DFT results

Q: What does RPBE//rev-vdW-DF2 give for Si-precovered Ru(10$\bar{1}$5) (5.9 Si per nm²) with adsorbed SiH$_3$SiH$_2$ (lateral cell area: 1.35 nm²) (remark: the same calculation in rev-vdW-DF2 missed its lab check on clean surfaces; an adsorbate has partly split)?
A: The formation energy relative to SiH$_4$(g) and H$_2$(g) is -2.56 eV.

Task: estimate the optB88-vdW//rev-vdW-DF2 result for CHCO adsorbed on the Rh(100) surface (remark: the same calculation in rev-vdW-DF2 missed its lab check).
Answer: E$_f$ [CH$_4$(g)/H$_2$O(g)/H$_2$(g) reference] 2.15 eV